crystal	system	functional	remark	mean Cl–cation bond length for 1-coordinated Cl at the positive polarization face [angstrom]	average Bader charge of μ1-Cl at the positive face of the polarization [e]	mean cation–N bond length for 4-coordinate N on the positively polarized surface [angstrom]	⟨q_Bader⟩ of N_4c at the positive polar surface [e]
a free-standing (0001) film of 6 cation layers cut from wurtzite (P63mc) GaN	2×2 cell, with 1 × (Cl⁻ added on the positive face and H⁺ added on the negative face) per 35 Å² cell	r2SCAN+rVV10	not checked against measurements; without spin, though a triplet is lower in r2SCAN+rVV10; it may have no barrier to the lower form; only metastable	2.18	-0.64	1.96	-1.58